Calculations on ordered W0.5Mo0.5 in R3, no. 146 (ε_biax = -3.6% in the (10-10) plane) with DFT (r2SCAN) yield a DOS near E_F (about ±0.2 eV) of 0.469 states/eV per atom, a strain-induced change in total energy of 60.30 meV/atom and a mean in-plane stress (negative in compression) of -16.66 GPa. With DFT-LDA, we obtain for Al5CuMoW in P4/mmm, no. 123 (remark: doubtful) a DOS near E_F (about ±0.2 eV) of 0.119 states/eV per atom. Calculations on GeSiTaZr in Pmm2, no. 25 with r2SCAN+rVV10 yield a DOS near E_F (about ±0.2 eV) of 0.368 states/eV per atom. Calculations on Zr2Hf3 in R-3m (on the lattice of Zr2Ti3) with DFT (PBEsol) yield a DOS near E_F (about ±0.2 eV) of 1.268 states/eV per atom. Calculations on CoHf2Pt2Si4 in Imm2, no. 44 with MS2 yield a DOS near E_F (about ±0.2 eV) of 0.525 states/eV per atom. Calculations on Ag in R-3m, no. 166 with DFT-LDA yield a DOS near E_F (about ±0.2 eV) of 0.280 states/eV per atom and an average v_F of 13.18 10⁵ m/s. With DFT (PBE), we obtain for La2MnAlS6 in P4/mmm (remark: doubtful) a DOS near E_F (about ±0.2 eV) of 0.110 states/eV per atom, a spin polarization P close to the Fermi level of 17.11 % and a largest on-site spin moment of 3.550 Bohr magnetons. Calculations on NbO4W in P-6m2, no. 187 (ε_biax = +0.5% in the (0001) plane) with PBE+D3(BJ) yield a DOS near E_F (about ±0.2 eV) of 0.433 states/eV per atom, a strain-induced change in total energy of 1.111 meV/atom and a mean in-plane stress (negative in compression) of 3.034 GPa. With RPBE, we obtain for Ge2NiPd2Ru in P-6m2, no. 187 (P = 5 GPa) a DOS near E_F (about ±0.2 eV) of 0.533 states/eV per atom. Calculations on Fe4PbSi3 in R3, no. 146 with DFT (PBEsol) yield a DOS near E_F (about ±0.2 eV) of 0.879 states/eV per atom, a spin polarization P close to the Fermi level of -70.93 % and a largest on-site spin moment of 1.390 Bohr magnetons. Calculations on Al2Ru in P-3m1, no. 164 with DFT (r2SCAN) yield a DOS near E_F (about ±0.2 eV) of 0.511 states/eV per atom and an average v_F of 5.887 10⁵ m/s. Calculations on AsMn2 in P4/nmm, no. 129 (FM state) with DFT (PBE) yield a DOS near E_F (about ±0.2 eV) of 0.557 states/eV per atom, a spin polarization P close to the Fermi level of -34.48 % and a largest on-site spin moment of 2.830 Bohr magnetons. As measured, AsMn2 (Cu2Sb (C38) type, P4/nmm) has an ordered moment of 3.5 μB (for Mn, 298 K, B site, neutron diffraction). With DFT (PBEsol), we obtain for Al3CoTi2 in P4mm, no. 99 (P = 2.5 GPa) a DOS near E_F (about ±0.2 eV) of 0.780 states/eV per atom. Calculations on As2MoRbRu in I-4m2, no. 119 (+0.8% uniaxial strain parallel to [110]) with AM05 yield a DOS near E_F (about ±0.2 eV) of 0.615 states/eV per atom. Calculations on CuGaAl in R-3m with DFT (PBEsol) yield a DOS near E_F (about ±0.2 eV) of 0.287 states/eV per atom. Calculations on Co2Sr in Fd-3m, no. 227 with DFT-LDA yield a DOS near E_F (about ±0.2 eV) of 1.607 states/eV per atom, a spin polarization P close to the Fermi level of -67.20 %, a largest on-site spin moment of 1.259 Bohr magnetons, a Hill shear modulus of 21.91 GPa, a Young's modulus (Voigt–Reuss–Hill average) of 60.74 GPa and an elastic tensor component C11 of 115.0 GPa. With DFT (PBE), we obtain for KMnO2 in I-42d, no. 122 (remark: doubtful) a DOS near E_F (about ±0.2 eV) of 0.247 states/eV per atom. Calculations on Al2Ba3Si2 in Immm, no. 71 with DFT (r2SCAN) yield a DOS near E_F (about ±0.2 eV) of 0.408 states/eV per atom. With DFT (PBE), we obtain for Al2Cu in P-3m1, no. 164 (ε_biax = -1% in the (0001) plane) a DOS near E_F (about ±0.2 eV) of 0.220 states/eV per atom and an average v_F of 10.75 10⁵ m/s. Calculations on ordered Ge0.125Sn0.875 in P-43m, no. 215 (+1.6% strain along [110], no Poisson relaxation) with optB88-vdW yield a DOS near E_F (about ±0.2 eV) of 0.112 states/eV per atom, a strain-induced change in total energy of 1.781 meV/atom and a σ_uniaxial (tensile > 0) of 1.032 GPa. Calculations on Cd2Sb2Sr in P-3m1, no. 164 with DFT (PBEsol) (remark: doubtful) yield a DOS near E_F (about ±0.2 eV) of 0.025 states/eV per atom. Calculations on BaCuFeO5Y in P4mm, no. 99 (-1.5% uniaxial strain parallel to [001]) with DFT-LDA (remark: doubtful) yield a DOS near E_F (about ±0.2 eV) of 0.446 states/eV per atom. With revPBE, we obtain for InYZn in Imma, no. 74 (+3% uniaxial strain parallel to [010]) a DOS near E_F (about ±0.2 eV) of 0.794 states/eV per atom, a strain-induced change in total energy of 5.261 meV/atom and a σ_uniaxial (tensile > 0) of 2.474 GPa. With DFT (PBE), we obtain for VWN2 in Pmm2 a DOS near E_F (about ±0.2 eV) of 0.490 states/eV per atom.